monoclinic V₂SeS₃H₂ [Pm] by vdW-DF2 => volume per atom 15.3 Å3/atom